Computed values

TaV$_3$O$_8$ (space group Amm2, no. 38), -0.5% strain applied along the [010] axis | r2SCAN | D(E) averaged from about 0.4 eV below to about 0.4 eV above E$_F$: 0.298 states/eV per atom | spin polarization near the Fermi level: 99.90 % | maximum local spin moment: 1.691 μ_B
Pb$_2$Cd$_3$S$_4$Se (space group Imm2, no. 44), under biaxial strain of +1.5% in the (001) plane | PBEsol | unit cell dimension a: 4.305 Å | lattice parameter b: 4.360 Å | cell parameter along the c axis: 31.18 Å | mass density: 5.440 g/cc | mean nearest-neighbour distance: 2.638 Å | shortest bond length from Pb to its first coordination sphere: 2.815 Å